a-HfO2–Ru interface
functional: r²SCAN
remark: a learned potential made the glass
vacuum WF of the gate electrode with the dielectric removed: 4.501 eV
unrelaxed work of separation: 2.029 J m⁻²